Task: estimate the r2SCAN+rVV10 result for the zinc tin selenide ZnSnSe2 (Pm).
Answer: density 5.58 g/cm³, energy above competing phases 39 meV/atom and cohesive energy 3.25 eV/atom

Task: estimate the r2SCAN+rVV10 result for SeO (P1).
Answer: density 4.13 g/cm³, energy above competing phases 44 meV/atom and cohesive energy 3.30 eV/atom

Task: estimate the r²SCAN result for Sn4Fe4TiHf2Sc (Pm).
Answer: density 8.74 g/cm³, energy above competing phases 95 meV/atom, cohesive energy 4.65 eV/atom and states at Fermi level 0.36 per eV per atom

Q: What does r2SCAN+U give for the copper manganese titanium oxide Cu2MnTiO6 (P-3m1)?
A: The density is 4.36 g/cm³, the energy above competing phases is 234 meV/atom and the states at Fermi level is 0.38 per eV per atom.

Q: What does r²SCAN give for Zn2NiMnHfGe4 (Amm2)?
A: The density is 7.38 g/cm³, the energy above competing phases is 57 meV/atom, the cohesive energy is 3.89 eV/atom and the states at Fermi level is 0.19 per eV per atom.

Q: What does r2SCAN+U give for vanadium monoxide (VO) (P63/mmc)?
A: The density is 5.57 g/cm³ and the energy above competing phases is 34 meV/atom.
In experiments on VO (rock-salt, Fm-3m), the density is 5.55 g/cm³ (298 K, highly defective lattice with vacancies, pyknometry).

Q: What does r2SCAN+rVV10 give for ordered Hf0.5Zr0.5SnO3 (P21/c)?
A: The density is 7.28 g/cm³, the energy above competing phases is 26 meV/atom and the cohesive energy is 6.53 eV/atom.

Task: estimate the r²SCAN result for the niobium rhodium boride Nb2Rh2B3 (Cm).
Answer: density 8.86 g/cm³, energy above competing phases 33 meV/atom, cohesive energy 6.70 eV/atom and states at Fermi level 0.26 per eV per atom

Q: What does r2SCAN+U give for the yttrium titanium oxide Y3TiO6 (R-3)?
A: The density is 4.93 g/cm³ and the energy above competing phases is 9 meV/atom.

Task: estimate the r²SCAN result for BeP (F-43m).
Answer: density 2.19 g/cm³, energy above competing phases 431 meV/atom, cohesive energy 3.52 eV/atom and states at Fermi level 0.56 per eV per atom

Task: estimate the r²SCAN result for TiSnSi (P21).
Answer: density 4.98 g/cm³, energy above competing phases 78 meV/atom, cohesive energy 4.66 eV/atom and states at Fermi level 0.26 per eV per atom

Task: estimate the r²SCAN result for Sr3Y2P4 (Pnnm).
Answer: density 3.62 g/cm³, energy above competing phases 112 meV/atom and cohesive energy 4.44 eV/atom